formula & symmetry & case & functional & remark & result \\
\hline
CuAuGa2O4 & P-6m2 & Si on Ga's site, in the growth that favours it most & r²SCAN with HSE06 band edges & further charges may be stable & defect formation energy at mid-gap 1.86 eV \\
ScTe5 & Cm & - & r²SCAN+rVV10 & - & basal spacing of the crystal 8.51 Å; nearest atom-pair distance across the interlayer gap 3.75 Å \\